{"compound": "TiN", "space_group": "Fm-3m", "system": "randomly placed W atoms on Ti sites, 2.9 per 100 lattice sites, or 6% of the Ti sites", "method": "DFT-PBEsol", "typical W–W nearest-neighbor distance [Å]": 4.55, "typical nearest-neighbor distance from W to Ti [Å]": 2.93, "typical nearest-neighbor distance from W to N [Å]": 2.12, "typical Ti–Ti nearest-neighbor distance [Å]": 2.96, "typical nearest-neighbor distance from Ti to N [Å]": 2.10, "typical N–N nearest-neighbor distance [Å]": 2.96}